crystal	space group	case	functional	result
(001)-oriented ordered Ta0.25Nb0.75O2 surface	Immm	3.5-Å-thick slab	r²SCAN	surface formation energy 1.37 J/m2
Mo3Al8	C2/m	point defect Fe_Mo (12-fold site), 1/9 substitution	r²SCAN	unit-cell edge length a 9.130 angstrom; length of lattice vector b 3.628 angstrom; lattice constant c 10.04 angstrom; mean dopant-site bond length (CN = 12) 2.747 angstrom; volumetric strain based on volume per atom -0.557 %
(11-20)-oriented ordered In0.6Al0.4Sb surface	R3m	9.0-Å-thick slab	optB86b-vdW	electron affinity 4.04 eV
(11-20)-oriented CdInSbS surface	R3m	4.4-Å-thick slab	r2SCAN+SOC	computed direct gap Eg,dir 2.227 eV